DFT results

Q: What does r2SCAN+rVV10 give for a substitutional sulfur impurity at the oxygen site (next to 3 Ca and 3 Mg) in Ca2 Mg1 O3 in P3̄m1, #164 (1/12 substitution)?
A: The calculated width of the largest electronic gap close to EF is 4.162 eV and the calculated gap between the highest occupied and lowest unoccupied levels is 4.162 eV.

Task: estimate the HSE06+D3 result for In2 S2 Se1 in R3̄m, #166.
Answer: unit-cell edge length a 3.847 Å, cell length c 27.61 Å, mass density 5.249 g/cm³, mean NN distance 2.594 Å and average layer spacing d_avg 9.201 Å

Task: estimate the optB88-vdW result for the (100) face of As2 Sc3 Se1 in Immm, #71 (7.6 Å thick).
Answer: calculated bandgap energy 0.00 eV

Q: What does DFT-r2SCAN give for Ru3Ir in Pmmn?
A: The atomic volume is 13.7 Å3/atom.

Task: estimate the r2SCAN+D3(BJ) result for Cu6 Pt1 in R3̄m, #166.
Answer: atomic volume 11.9 Å3/atom

Task: estimate the DFT (LDA) result for the (010) face of Cu1 In1 Y4 in P2₁/m, #11 (10.4 Å thick).
Answer: near-Fermi-level density of states (DOS, window half-width ≈ 0.2 eV) 1.297 states/eV per atom

Q: What does DFT (LDA) give for Ga substituting for Mo in MoO3-II in P21/m (1 in 8)?
A: The cell spin magnetic moment is 1 Bohr magnetons and the highest spin magnetic moment among all atomic sites is 0.470 Bohr magnetons.

Task: estimate the DFT-r2SCAN result for a (100)-cut slab of Ga1 Ni4 Pt4 (approximately 8 Å thick, indexed in the unit cell of the ordered structure) (remark: doubtful).
Answer: total magnetic moment per atom 0.41 μ_B/atom

Q: What does SG4 give for Ge substituting for Sn (site 2 of 3) in AuCu2Sn3 in P-3m1 (1 in 18) (remark: doubtful: it includes the strain energy of another functional's geometry)?
A: The substitution energy E_sub is 0.43 eV.

Q: What does rev-vdW-DF2 give for the (100) surface of Pb2CdS3 in Imm2 (8.4 Å film) (remark: doubtful: it includes the strain energy of another functional's geometry)?
A: The surface energy is 0.42 J/m2.

Q: What does PBEsol+DMFT give for LaRu2AlInB in P4mm?
A: The largest long-lived d-shell local moment in the paramagnetic state is 0.045 Bohr magnetons, the instantaneous d-shell moment (maximum over sites) is 1.462 Bohr magnetons and the mass enhancement factor is 1.085.

Task: estimate the PET-OMat-S (machine-learned potential) result for ordered Zr₀.₂₅Ti₀.₇₅Ni₂ in Immm, #71 (remark: doubtful: the cell and its end members may not have kept one structure).
Answer: mixing energy relative to TiNi₂ and ZrNi₂ in the I4/mmm structure 11.67 meV atom⁻¹